SnSi2O6 (space group C222) | PBEsol (remark: doubtful: the cell and its end members may not have kept one structure) | energy relative to the composition-weighted average of SiO$_2$ and SnO$_2$ in their P6222 forms 2.940 meV atom⁻¹